When HfCu₃Si₂ [C2/m, No. 12] is calculated with r²SCAN (remark: metallic, and in good metals electrons carry most of the heat), the bulk-to-shear modulus ratio is 2.49, the longitudinal wave speed c_L is 5.25 km s⁻¹, the transverse elastic wave velocity v_t is 2.69 km s⁻¹, the average sound velocity is 3.01 km s⁻¹, the Debye characteristic temperature is 374 K and the minimum lattice thermal conductivity κ_min is 1.0 W/m·K.